crystal, space group, theory, result
NaTl2NpBr6, P21/c, r2SCAN+U, Np spin moment magnitude (with SOC) 3.65 μB; net spin moment μS from a spin-orbit calculation 3.88 μB per formula unit
Mn5W(PO4)6, P1, r2SCAN+U, energy separation between the spin-up and spin-down valence band maxima 0.64 eV; fully spin-polarised energy range at the bottom of the conduction band 0.82 eV
Y3Ir8In, R3m, r²SCAN, 4d orbital population per Y atom (occupied states) 2.2; normalized first moment of the occupied Y 4d projected density of states about EF -2.96 eV; 5d orbital population per Ir atom (occupied states) 7.9; normalized first moment of the occupied Ir 5d projected density of states about EF -3.00 eV; 5s orbital population per In atom (occupied states) 1.2; normalized first moment of the occupied In 5s projected density of states about EF -6.45 eV
YSc5Rh6, Cmmm, r²SCAN, EFG Vzz (Y) 0.31 ×10²¹ V/m²; electric field gradient asymmetry η at the yttrium nucleus 0.30
Sc3CuGa2, P4/mmm, r²SCAN, Im ε_inter at ħω = 3 eV 14; Im ε_inter at ħω = 5 eV 10
K2AcReN4, I-4, r²SCAN, atomic volume 20.8 Å³ per atom
Sc2Cu4As5, I4/mmm, r²SCAN, modulus of elasticity in shear 44.6 GPa; modulus of elasticity in tension 117 GPa; Poisson's ratio (μ) 0.31; calculated density 6.60 g/cm^3; bulk modulus of elasticity 103 GPa; A^U 0.34
Nb5VSn2, P-4m2, r²SCAN, mean Bader basin volume V_Bader of Nb 17.5 Å^3; mean Bader basin volume V_Bader of V 13.6 Å^3; mean Bader basin volume V_Bader of Sn 22.6 Å^3